DFT results

Q: What does HSE06 give for magnesium replacing aluminum neighboring zinc replacing aluminum (Mg_Al–Zn_Al) in wurtzite AlN (No. 186) (charge 0, spin 1, about Cs symmetry, nucleus: Zn with 4 N at 1.93 to 2.13 Å, part of the defect, 2.06 Å from the atom with the most spin)?
A: The eQV_zz/h (⁶⁷Zn) is -40.4 MHz, the EFG asymmetry parameter η is 0.77, the N↑ − N↓ in the atom's Voronoi cell is 0.102 electrons, the local s-channel spin population (PAW-sphere projection) is -0.027 electrons, the p-orbital spin population in the atom's PAW sphere is 0.055 electrons and the integrated d spin density inside the atomic PAW sphere is 0.085 electrons.

Q: What does PBEsol ΔSCF on r2SCAN+rVV10 geometries give for a C atom (in C4H10AlO; bonded to 3 H and Al) of the adsorbed product of the step O-H* + AlMe2(OiPr) → O-AlMe(OiPr)* + CH4 on OH-terminated β-Ga2O3(010) with 5.8 terminal and 5.8 bridging hydroxyls per nm² (surface concentration Γ = 0.73 nm⁻²) (remark: its lab check passed, but had no case like this; the product may have lower forms)?
A: The BE(C 1s) relative to E_vac of the surface prior to adsorption (single-line experimental calibration) is 288.41 eV.